Calculated properties

We ran GGA-PBEsol on Ru<sub>36</sub>W<sub>24</sub>N<sub>40</sub> with an amorphous structure (melt-quenched) (remark: a learned potential made the glass) and found that its N(E<sub>F</sub>) is 0.53 states/(eV atom).